Computed values

GLLB-SC run on Rb₂Sn₂O₃ (R-3m), [1-100], [0001] shear strain component = +2.4% finished: calculated lowest direct bandgap = 2.311 eV
DD-r²SCANH run on C₅H₉NO₃S (P1), external pressure of 3 GPa finished: calculated lowest direct bandgap = 7.369 eV
MS-B86bl run on SrZrO3 (R3c) finished: calculated lowest direct bandgap = 4.098 eV
HSE06 hybrid DFT run on InGaMgO4 (R3m) finished: calculated lowest direct bandgap = 3.930 eV